First-principles data

formula	space group	functional	result
Ca2Pt7InP3	I-4m2	r2SCAN	imaginary dielectric function ε2 (interband only) at 3 eV 10; imaginary dielectric function ε2 (interband only) at 5 eV 7.4
Zn11AuSr	C2/m	r2SCAN	calculated energy gap including spin-orbit interaction 0.00 eV